First-principles data

Task: estimate the r2SCAN meta-GGA result for Au1 Br2 I1 Rb1 [P-1].
Answer: lattice parameter a 7.499 Å, cell parameter along the b axis 7.697 Å and lattice parameter c 8.344 Å

Q: What does DFT (PBE) give for Hf5CN4 [R-3m]?
A: The lattice parameter a is 3.225 Å and the lattice parameter c is 39.47 Å.

Task: estimate the DFT (PBEsol) result for a Si_Ga center (site 1 of 5) in Ga5 In1 P1 Sb5 [Pmm2] (x_Si = 20%).
Answer: lattice parameter a 4.258 Å, cell parameter along the b axis 4.441 Å, lattice parameter c 17.47 Å, mean distance between the dopant and its 4 nearest neighbours 2.484 Å and lattice volume change on a per-atom basis -1.552 %

Q: What does r2SCAN meta-GGA give for a Fe_Ti center (site 1 of 2) in Ba2 O9 Sr1 Ti3 [Pm] (sublattice concentration 1/6)?
A: The lattice parameter a is 5.645 Å, the cell parameter along the b axis is 3.944 Å, the lattice parameter c is 8.960 Å, the mean distance between the dopant and its 6 nearest neighbours is 1.983 Å and the lattice volume change on a per-atom basis is -0.649 %.

Q: What does DFT (PBE) give for rock-salt ZrN?
A: The lattice parameter a is 4.596 Å, the ρ is 7.197 g/cc, the average distance from each atom to its closest neighbor is 2.298 Å and the shortest interatomic distance is 2.298 Å.
In the lab, ZrN (Fm-3m) shows a = 4.578 Å (fcc) and a density of 7.1 g/cm³ (listed as bulk density).

Task: estimate the DFT (PBEsol) result for Ge substituting for Cr in MnCr2O4 [F-43m] (1 in 8).
Answer: lattice parameter a 8.365 Å, mean distance between the dopant and its 6 nearest neighbours 1.948 Å and lattice volume change on a per-atom basis 0.166 %

Q: What does DFT (PBE) give for H3 K1 Nb1 [R-3m] (at a (111) biaxial strain of -1%, indices referred to the ordered structure's axes)?
A: The lattice parameter a is 5.578 Å and the lattice parameter c is 6.934 Å.

Task: estimate the DFT (PBEsol) result for an Ag_Hg center in Cd2 Hg1 S4 Zn1 [P3m1] (sublattice concentration 1/4).
Answer: lattice parameter a 4.011 Å, lattice parameter c 13.32 Å, mean distance between the dopant and its 4 nearest neighbours 2.462 Å and lattice volume change on a per-atom basis -1.049 %

Q: What does DFT (PBEsol) give for Ca4 Se1 Te3 [Pm-3m]?
A: The lattice parameter a is 6.198 Å.

Q: What does DFT (PBE) give for In1 La2 O6 Sc1 [P21/c]?
A: The lattice parameter a is 8.259 Å, the cell parameter along the b axis is 5.726 Å, the lattice parameter c is 5.914 Å, the ρ is 6.335 g/cc, the average distance from each atom to its closest neighbor is 2.189 Å and the interaxial angle β in the conventional cell is 90.07 °.

Task: estimate the DFT (PBEsol) result for a Ga_Au center in Au2 Cu1 Sn3 [P63/mmc] (x_Ga = 25%).
Answer: lattice parameter a 4.329 Å, lattice parameter c 15.72 Å, mean distance between the dopant and its 8 nearest neighbours 2.794 Å and lattice volume change on a per-atom basis 0.917 %

Task: estimate the DFT (PBE) result for Mg substituting for Cu in ScCu2InO4 [P-3m1] (25% Mg).
Answer: lattice parameter a 3.297 Å, lattice parameter c 11.72 Å, mean distance between the dopant and its 2 nearest neighbours 1.975 Å and lattice volume change on a per-atom basis 1.894 %

Q: What does DFT (PBE) give for O substituting for F (10-fold site) in NaYF4 [R-3m] (6.25% O) (remark: doubtful)?
A: The lattice parameter a is 3.956 Å, the lattice parameter c is 19.18 Å and the mean distance between the dopant and its 10 nearest neighbours is 2.577 Å.

Q: What does r2SCAN meta-GGA give for ZrTiN [Pmn21]?
A: The lattice parameter a is 3.171 Å, the cell parameter along the b axis is 5.199 Å and the lattice parameter c is 5.183 Å.

Task: estimate the DFT (PBE) result for La3LuO6 [P3m1].
Answer: lattice parameter a 3.856 Å, lattice parameter c 12.15 Å, ρ 7.300 g/cc, average distance from each atom to its closest neighbor 2.354 Å and shortest interatomic distance 2.145 Å

Task: estimate the DFT (PBE) result for SnSiGe2 [P1].
Answer: lattice parameter a 4.168 Å, cell parameter along the b axis 7.208 Å and lattice parameter c 7.241 Å

Task: estimate the DFT (PBEsol) result for C5 Si4 Ti1 [R3m].
Answer: lattice parameter a 3.118 Å and lattice parameter c 38.79 Å

Task: estimate the DFT (PBEsol) result for Se1 Te1 Zn2 [P-4m2].
Answer: lattice parameter a 4.147 Å, lattice parameter c 5.842 Å, ρ 5.575 g/cc, average distance from each atom to its closest neighbor 2.507 Å and mean nearest-neighbour (NN) distance of selenium for a coordination number of 4 2.477 Å

Q: What does r2SCAN meta-GGA give for a Ge_B center in chalcopyrite CuBS2 (sublattice concentration 1/8)?
A: The lattice parameter a is 5.028 Å, the lattice parameter c is 9.329 Å, the mean distance between the dopant and its 4 nearest neighbours is 2.351 Å and the lattice volume change on a per-atom basis is 4.918 %.

Q: What does r2SCAN meta-GGA give for Sr substituting for La in LaPd2Ge2 [I4/mmm] (1 in 5)?
A: The lattice parameter a is 4.392 Å, the lattice parameter c is 10.13 Å, the mean distance between the dopant and its 16 nearest neighbours is 3.361 Å and the lattice volume change on a per-atom basis is 0.372 %.

Task: estimate the r2SCAN meta-GGA result for N substituting for O in MgCr2O4 [I41/amd] (1 in 16).
Answer: lattice parameter a 5.923 Å, lattice parameter c 8.237 Å, mean distance between the dopant and its 4 nearest neighbours 1.961 Å and lattice volume change on a per-atom basis -0.083 %

Task: estimate the DFT (PBE) result for In3NPAs [P3m1].
Answer: lattice parameter a 4.060 Å and lattice parameter c 19.92 Å

Task: estimate the DFT (PBE) result for In substituting for Sn in ZnSnO3 [R3c] (1 in 8).
Answer: lattice parameter a 5.352 Å, lattice parameter c 14.28 Å, mean distance between the dopant and its 6 nearest neighbours 2.190 Å and lattice volume change on a per-atom basis 0.485 %

Q: What does DFT (PBEsol) give for fcc La [Fm-3m]?
A: The lattice parameter a is 5.111 Å, the ρ is 6.910 g/cc, the average distance from each atom to its closest neighbor is 3.614 Å and the shortest interatomic distance is 3.614 Å.
Measurements on it find a = 5.303 Å (β (ccp)) and a density of 6.17 g/cm³ (β (cubic)).

Q: What does r2SCAN meta-GGA give for a Sb_V center in C1 N2 Nb2 V1 [P-6m2] (sublattice concentration 1/4)?
A: The lattice parameter a is 2.965 Å, the lattice parameter c is 8.466 Å, the mean distance between the dopant and its 6 nearest neighbours is 2.281 Å and the lattice volume change on a per-atom basis is 3.945 %.

Q: What does DFT (PBE) give for C5 Ge1 Si4 [P3m1]?
A: The lattice parameter a is 3.134 Å and the lattice parameter c is 12.82 Å.

Task: estimate the DFT (PBE) result for a Cd_Ga center in Fe1 Ga1 O3 [R32] (sublattice concentration 1/8) (remark: not the ground state).
Answer: lattice parameter a 5.095 Å, lattice parameter c 13.89 Å, mean distance between the dopant and its 6 nearest neighbours 2.274 Å and lattice volume change on a per-atom basis 0.474 %

Task: estimate the DFT (PBEsol) result for Al substituting for Ge (site 3 of 9) in SnGe3 [P3m1] (1 in 27).
Answer: lattice parameter a 4.149 Å, lattice parameter c 20.68 Å, mean distance between the dopant and its 4 nearest neighbours 2.507 Å and lattice volume change on a per-atom basis 0.062 %

Q: What does DFT (PBE) give for a film, in (0001) orientation, of Ir1 Mn3 (thickness t ≈ 8 Å)?
A: The lattice parameter a is 5.167 Å, the average distance from each atom to its closest neighbor is 2.379 Å and the vertical distance between the top and bottom atoms is 6.062 Å.

Q: What does DFT (PBEsol) give for As2 Ni1 [P-1]?
A: The lattice parameter a is 4.435 Å, the cell parameter along the b axis is 4.435 Å and the lattice parameter c is 5.935 Å.

Q: What does rVV10 give for a Cl_Se center (3-fold site) in Co3 Cu3 S4 Se2 [P3m1] (x_Cl = 25%) (remark: doubtful)?
A: The lattice parameter a is 3.684 Å, the lattice parameter c is 17.83 Å, the mean distance between the dopant and its 3 nearest neighbours is 2.389 Å and the lattice volume change on a per-atom basis is 2.084 %.

Task: estimate the DFT (PBE) result for Pb substituting for Ag (11-fold site) in Ag2CuSn [P21/m] (under -1.2% of biaxial strain in the (001) plane (on the ordered crystal's own axes), 12.5% Pb).
Answer: lattice parameter a 4.900 Å, cell parameter along the b axis 4.604 Å, lattice parameter c 6.742 Å, mean distance between the dopant and its 11 nearest neighbours 3.110 Å and lattice volume change on a per-atom basis 6.571 %